| Crystal | Space group | System | Functional | Result | experimental value |
|---|---|---|---|---|---|
| GaTaO4 | F-43m | - | HSE06 | wavenumber of the lowest-lying optical phonon at the Brillouin zone centre (negative if imaginary) 38.07 cm-1 | - |
| tetragonal CuAgTi | I4mm | lattice parameters set to ZrAgCu values | HSE06 | wavenumber of the lowest-lying optical phonon at the Brillouin zone centre (negative if imaginary) 113.2 cm-1 | - |
| tetragonal LaGe$_{2}$TaO$_{8}$ | I$\bar{4}$ | - | PET-MAD-S 1.6 (machine-learned potential) | wavenumber of the lowest-lying optical phonon at the Brillouin zone centre (negative if imaginary) 80.83 cm-1; average lattice thermal conductivity at 300 K 3.059 W/(m K); κ$_{L}$ (⊥ c, 300 K) 3.599 W/(m K); lattice thermal conductivity in the c direction at 300 K 1.979 W/(m K); mean κ$_{lat}$ of the monoisotopic crystal at T = 300 K 3.066 W/(m K) | - |
| orthorhombic PtIr$_{3}$Mo$_{4}$ | Fmm2 | - | SevenNet-l3i5 (machine-learned potential) | wavenumber of the lowest-lying optical phonon at the Brillouin zone centre (negative if imaginary) 64.19 cm-1 | - |
| InAl2As3 | Imm2 | -3.6% biaxial strain in the (001) plane, other dimensions held | PET-MAD-S 1.6 (machine-learned potential) | wavenumber of the lowest-lying optical phonon at the Brillouin zone centre (negative if imaginary) 62.76 cm-1 | - |
| tetragonal RuCoSrGe$_{2}$ | I$\bar{4}$m2 | - | HSE06 | wavenumber of the lowest-lying optical phonon at the Brillouin zone centre (negative if imaginary) 127.2 cm-1 | - |
| Ga2NSb | Pmc21 | -2.4% uniaxial strain along [100] | PBEsol | wavenumber of the lowest-lying optical phonon at the Brillouin zone centre (negative if imaginary) 39.92 cm-1 | - |
| tetragonal PdCo$_{2}$FeN | P4/mmm | strained +1.12% in shear between [110] and [001] | HSE06 | wavenumber of the lowest-lying optical phonon at the Brillouin zone centre (negative if imaginary) 153.7 cm-1 | - |
| cubic WBaF$_{6}$ | Fm$\bar{3}$m | +2% [001] uniaxial strain | PBEsol | wavenumber of the lowest-lying optical phonon at the Brillouin zone centre (negative if imaginary) 31.35 cm-1 | - |
| ZrW3S7Se | P3m1 | - | r2SCAN+rVV10 | wavenumber of the lowest-lying optical phonon at the Brillouin zone centre (negative if imaginary) 20.62 cm-1 | - |
| hexagonal VLiTe$_{2}$ | P6$_{3}$/mmc | - | r²SCAN | wavenumber of the lowest-lying optical phonon at the Brillouin zone centre (negative if imaginary) 35.95 cm-1 | - |
| B2 NiMn | Pm-3m | +3% uniaxial strain along [001] | BLYP | wavenumber of the lowest-lying optical phonon at the Brillouin zone centre (negative if imaginary) 204.6 cm-1 | - |
| tetragonal TaZrSi | I4/mmm | strained +1.5% in shear between [001] and [100] | PET-MAD-S 1.6 (machine-learned potential) | wavenumber of the lowest-lying optical phonon at the Brillouin zone centre (negative if imaginary) 132.2 cm-1 | - |
| tetragonal Co$_{6}$Ti$_{4}$ScLu | I4/mmm | 5 GPa | PBEsol | wavenumber of the lowest-lying optical phonon at the Brillouin zone centre (negative if imaginary) 85.02 cm-1 | - |
| tetragonal MgNa$_{2}$GeTe$_{4}$ | I$\bar{4}$ | - | PBEsol | wavenumber of the lowest-lying optical phonon at the Brillouin zone centre (negative if imaginary) 27.22 cm-1 | - |
| orthorhombic InGa$_{2}$AsSb$_{2}$ | Imm2 | +3% [001] uniaxial strain | PBEsol | wavenumber of the lowest-lying optical phonon at the Brillouin zone centre (negative if imaginary) 42.75 cm-1 | - |
| cubic ordered Ba$_{0.25}$Sr$_{0.75}$O | Pm$\bar{3}$m | (001) in-plane biaxial strain of -2% | SevenNet-0 (machine-learned potential) | wavenumber of the lowest-lying optical phonon at the Brillouin zone centre (negative if imaginary) 52.98 cm-1 | - |
| orthorhombic TlK$_{2}$Cl$_{3}$ | Immm | (100) in-plane biaxial strain of +1.5% | HSE06 | wavenumber of the lowest-lying optical phonon at the Brillouin zone centre (negative if imaginary) 40.79 cm-1 | - |
| InSbS4 | P2/m | -0.5% uniaxial strain along [010] | r2SCAN+D3(BJ) | wavenumber of the lowest-lying optical phonon at the Brillouin zone centre (negative if imaginary) 73.06 cm-1 | - |
| tetragonal WCaO$_{4}$ | I4$_{1}$/a | - | PBEsol | wavenumber of the lowest-lying optical phonon at the Brillouin zone centre (negative if imaginary) 76.63 cm-1; average lattice thermal conductivity at 300 K 2.252 W/(m K); κ$_{L}$ (⊥ c, 300 K) 2.375 W/(m K); lattice thermal conductivity in the c direction at 300 K 2.005 W/(m K); mean κ$_{lat}$ of the monoisotopic crystal at T = 300 K 2.257 W/(m K) | thermal conductivity 4.6 W/(m K) (single crystal) |
| tetragonal RuLaSi$_{3}$ | I4mm | - | HSE12s | wavenumber of the lowest-lying optical phonon at the Brillouin zone centre (negative if imaginary) 143.6 cm-1 | - |
| Hf3PtSe8 | P-3m1 | +1.6% biaxial strain in the (0001) plane, other dimensions held | HSE06+D3(BJ) | wavenumber of the lowest-lying optical phonon at the Brillouin zone centre (negative if imaginary) 18.65 cm-1 | - |
| monoclinic In$_{2}$Ir | C2/m | under biaxial strain of +4.5% in the (001) plane, other dimensions fixed | r²SCAN | wavenumber of the lowest-lying optical phonon at the Brillouin zone centre (negative if imaginary) 73.26 cm-1 | - |
| trigonal KGeP | P3m1 | - | PBEsol | wavenumber of the lowest-lying optical phonon at the Brillouin zone centre (negative if imaginary) 97.43 cm-1 | - |